Calculated properties

a Ge dangling bond (backed by two Ge and one O) near the interface of Al2O3 on Ge(001), 0.8 Å into the Ge from interface 1, the upper (001) face of Ge against Al2O3
functional: hybrid DFT (HSE06)
remark: one site in one model; this method failed its lab check on Si and SiC
vertical level above valence band of Ge (charge 0 to -1): 0.58 eV
relaxation energy after the vertical transition (charge 0 to -1): 0.48 eV
mass-weighted displacement ΔQ between the charge states (0/-1): 3.5 amu^½ Å